Computed values

LiBaCuTe2 (Fddd, no. 70) / DFT (r2SCAN) / mass density 5.67 g/cc / decomposition energy (negative if stable) 62 meV per atom / cohesive energy 3.58 eV/atom
Nb2Fe3Al (P6_3/mmc, no. 194) / DFT (r2SCAN) / net spin moment 0.00 μB/atom
LaPrF6 (P321) / r²SCAN+rVV10 / bulk elastic modulus 121 GPa
Fe3Al2Si3 (P-1), (010) surface / r²SCAN+rVV10 (remark: about 0.6 eV less on a face of like energy) / CBM depth below vacuum (semi-local functional) 4.28 eV / semilocal ionization energy 4.69 eV